At the r2SCAN level, AgLiTaNbO₆ (space group R3) (remark: doubtful) shows a me* of 1.55 m0.
At the r2SCAN level, ordered Sc₀.₆Al₀.₄N (space group C2/m) shows a me* of 0.35 m0.
At the r2SCAN level, KAu₃S₂ (space group C2/m) shows a computed min. direct gap of 1.493 eV.
According to r2SCAN, Na₂GeO₃ (space group Cmc2₁) (-1.5% biaxial strain in the (001) plane) has a me* of 0.44 m0.
According to EAM (force field), FeCoPdAu (space group Pmmm) has a V/N of 13.7 Å^3/atom.
According to optB88-vdW, PbSnSSe (space group R3m) (+2% biaxial strain in the (0001) plane) has a V/N of 29.0 Å^3/atom.
At the PBEsol+D3 level, K2NiF4-type Sr₂SnO₄ (space group I4/mmm) (-0.5% biaxial strain in the (001) plane) shows a me* of 0.35 m0.
At the PBEsol level, NiAl2O4 (space group Fd-3m) (-1.5% uniaxial strain along [110]) shows a V/N of 9.3 Å^3/atom.